Task: estimate the r2SCAN result for a two-dimensional structure of WMoS3Te (in-plane ε_xx = ε_yy = +0.8%).
Answer: average nearest-neighbor distance 2.462 Å, out-of-plane distance between the outermost atoms 3.470 Å, d_min(S–first shell) 2.401 Å and d_max from S to its first coordination shell 2.435 Å

Q: What does r2SCAN give for Ti3V2C3N2 (I4/mmm, No. 139) (with the lattice vectors of Hf3V2C3N2)?
A: The average nearest-neighbor distance is 2.146 Å and the Ti-site bond length averaged over the 6 nearest neighbours is 2.230 Å.

Q: What does r2SCAN give for PtNi3Si4 (Cmc21, No. 36) (strained +1.5% in shear between [100] and [010])?
A: The average nearest-neighbor distance is 2.301 Å, the d_min(Pt–first shell) is 2.372 Å and the d_max from Pt to its first coordination shell is 2.806 Å.

Task: estimate the r2SCAN result for ZrTaNi2Ge4 (P4mm, No. 99) (strained +1.2% in shear between [001] and [100]).
Answer: average nearest-neighbor distance 2.525 Å, d_min(Ge–first shell) 2.348 Å and d_max from Ge to its first coordination shell 2.882 Å

Task: estimate the r2SCAN+D3(BJ) result for GeSn3S6Te2 (P3m1) (+2.25% shear strain between [11-20] and [1-100]).
Answer: average nearest-neighbor distance 2.592 Å, d_min(Ge–first shell) 2.462 Å and d_max from Ge to its first coordination shell 2.540 Å

Q: What does r2SCAN give for NiPt3Si8 (Pm-3m) (+2.4% biaxial strain in the (110) plane, other dimensions held)?
A: The average nearest-neighbor distance is 2.443 Å, the d_min(Ni–first shell) is 2.416 Å and the d_max from Ni to its first coordination shell is 2.418 Å.

Q: What does HSE06 give for K2CdSnI6 (R3, No. 146) (under biaxial strain of +2% in the (0001) plane, other dimensions fixed)?
A: The average nearest-neighbor distance is 3.111 Å, the d_min(Cd–first shell) is 2.900 Å and the d_max from Cd to its first coordination shell is 3.273 Å.

Q: What does HSE06 give for Cs2TlAlCl6 (Fm-3m) (+1.5% biaxial strain in the (111) plane, other dimensions held)?
A: The average nearest-neighbor distance is 2.721 Å, the d_min(Cl–first shell) is 2.344 Å and the d_max from Cl to its first coordination shell is 2.344 Å.

Task: estimate the PBEsol result for NbCo2Cu (I4/mmm, No. 139) (with the lattice vectors of MoCo2Cu).
Answer: average nearest-neighbor distance 2.506 Å and Nb-site bond length averaged over the 12 nearest neighbours 2.536 Å

Q: What does r2SCAN+rVV10 give for MgSn2I6 (C2/m, No. 12) (with the lattice vectors of MgGe2I6)?
A: The average nearest-neighbor distance is 2.999 Å and the Sn-site bond length averaged over the 6 nearest neighbours is 3.125 Å.

Task: estimate the PBEsol result for Co3Pt3Cu (Cm, No. 8) (strained +4.5% in shear between [001] and [010]).
Answer: average nearest-neighbor distance 2.525 Å, d_min(Cu–first shell) 2.520 Å and d_max from Cu to its first coordination shell 2.729 Å

Task: estimate the r2SCAN result for Ti4Mn3Fe (P4/mmm) (+3% biaxial strain in the (100) plane, other dimensions held).
Answer: average nearest-neighbor distance 2.611 Å, d_min(Mn–first shell) 2.607 Å and d_max from Mn to its first coordination shell 2.620 Å

Task: estimate the PBEsol result for CaScMn2Ge2 (P-3m1, No. 164) (120° spin-spiral state).
Answer: average nearest-neighbor distance 2.659 Å

Task: estimate the r2SCAN result for KBiSe2 (P4/mbm) (on the lattice of KAuSe2).
Answer: average nearest-neighbor distance 2.989 Å and Bi-site bond length averaged over the 4 nearest neighbours 2.865 Å

Q: What does PBEsol give for Fe2PtMn3Ni2 (R3m) (on the lattice of Fe2CoMn3Ni2)?
A: The average nearest-neighbor distance is 2.375 Å and the Pt-site bond length averaged over the 12 nearest neighbours is 2.527 Å.

Task: estimate the r2SCAN result for RhGa2 (Fm-3m, No. 225) (with the lattice vectors of RhSn2).
Answer: average nearest-neighbor distance 2.750 Å and Ga-site bond length averaged over the 4 nearest neighbours 2.750 Å

Task: estimate the PBEsol result for Co5Al7 (Amm2) (+1.5% shear strain between [100] and [010]).
Answer: average nearest-neighbor distance 2.418 Å, d_min(Al–first shell) 2.349 Å and d_max from Al to its first coordination shell 2.877 Å

Task: estimate the r2SCAN result for Ca4Au4AsPBi2 (P3m1) (on the lattice of Sr4Au4AsPBi2).
Answer: average nearest-neighbor distance 2.905 Å and mean distance between the Ca site and its first-shell neighbors 3.491 Å

Q: What does r2SCAN give for Sn4Ge2Se3Te3 (P2/m, No. 10) (under biaxial strain of +1% in the (001) plane, other dimensions fixed)?
A: The average nearest-neighbor distance is 2.998 Å, the d_min(Sn–first shell) is 3.013 Å and the d_max from Sn to its first coordination shell is 3.188 Å.

Task: estimate the r2SCAN result for V2CrN (P63/mmc, No. 194) (with the lattice vectors of Ti2CrN) (remark: doubtful).
Answer: average nearest-neighbor distance 2.240 Å and V-site bond length averaged over the 3 nearest neighbours 2.033 Å

Q: What does r2SCAN give for MgCdAgInS4 (Cm, No. 8) (strained +1.8% in shear between [001] and [010])?
A: The average nearest-neighbor distance is 2.458 Å, the d_min(Mg–first shell) is 2.403 Å and the d_max from Mg to its first coordination shell is 2.514 Å.

Task: estimate the HSE06 result for LiCdSeH (R-3m, No. 166) (with the lattice vectors of LiZnSeH).
Answer: average nearest-neighbor distance 2.150 Å and mean distance between the Cd site and its first-shell neighbors 1.757 Å

Q: What does r2SCAN give for Au2AgSn4 (R-3m, No. 166) (with the lattice vectors of Pt2AgSn4)?
A: The average nearest-neighbor distance is 2.756 Å and the Au-site bond length averaged over the 8 nearest neighbours is 2.809 Å.

Task: estimate the HSE06 result for beta-trilithium nitride (strained +4.5% in shear between [11-20] and [1-100]).
Answer: average nearest-neighbor distance 2.021 Å, d_min(N–first shell) 1.994 Å and d_max from N to its first coordination shell 2.385 Å

Task: estimate the r2SCAN result for gamma-TiCu (P4/nmm, No. 129) (strained +0.75% in shear between [110] and [001]).
Answer: average nearest-neighbor distance 2.570 Å, d_min(Ti–first shell) 2.612 Å and d_max from Ti to its first coordination shell 3.147 Å

Q: What does r2SCAN give for Sc5Sb4Se (I4/m, No. 87) (with the lattice vectors of Sc5Sb4Te)?
A: The average nearest-neighbor distance is 2.911 Å and the Se-site bond length averaged over the 6 nearest neighbours is 2.905 Å.

Q: What does PBEsol give for CaTaNbFe3 (I4/mmm, No. 139) (with the lattice vectors of CaTaNbRu3) (remark: doubtful)?
A: The average nearest-neighbor distance is 2.670 Å and the mean distance between the Fe site and its first-shell neighbors is 2.739 Å.

Q: What does r2SCAN give for Zr3Bi2Sb (Cmcm, No. 63) (-4.5% strain along [010], no Poisson relaxation)?
A: The average nearest-neighbor distance is 2.908 Å, the d_min(Bi–first shell) is 2.892 Å and the d_max from Bi to its first coordination shell is 3.262 Å.

Task: estimate the HSE06 result for BaSrAg2Au2Sn2Se8 (P2) (+2% biaxial strain in the (001) plane, other dimensions held).
Answer: average nearest-neighbor distance 2.612 Å, d_min(Se–first shell) 2.454 Å and d_max from Se to its first coordination shell 2.572 Å

Q: What does PBEsol give for Be5Fe (F-43m) (+3% uniaxial strain along [001], other dimensions held)?
A: The average nearest-neighbor distance is 2.161 Å, the d_min(Be–first shell) is 2.038 Å and the d_max from Be to its first coordination shell is 2.533 Å.

Q: What does PBEsol give for Sb2GaPAs2 (Imm2, No. 44) (with the lattice vectors of In2GaPAs2)?
A: The average nearest-neighbor distance is 2.498 Å and the Sb-site bond length averaged over the 4 nearest neighbours is 2.717 Å.

Q: What does HSE06 give for hexagonal lanthanum(III) oxide (strained +3.6% in shear between [11-20] and [1-100])?
A: The average nearest-neighbor distance is 2.419 Å, the d_min(La–first shell) is 2.355 Å and the d_max from La to its first coordination shell is 2.775 Å.